First-principles data

We ran GAM on In4AlAs2NSb2 (space group Cm) (remark: doubtful: it includes the strain energy of another functional's geometry) and found that its energy of mixing from In4AlAs3Sb2 and In4AlN3Sb2 in the Cm structure is 118.7 meV/atom.